Simulation summary

[r2SCAN+rVV10] ErY2In3Te6 (C2/m): formation energy = -1.14 eV/atom
[DFT (r2SCAN)] IrGaB (Cmcm): formation energy = -0.28 eV/atom